Ag₃Al₂Te₄I in I4̄m2 | r2SCANh | calculated band-gap energy: 1.61 eV
ZnBeCr₄S₈ in F4̄3m | HSE | calculated Eg (direct): 2.41 eV
Tl₄CdF₆ in I4/mmm | HSEsol | mean atomic volume: 19.6 Å³ per atom
LuZn₂PS₂ in P6₃mc | r2SCAN+rVV10 | magnetic moment: 0.00 μB per atom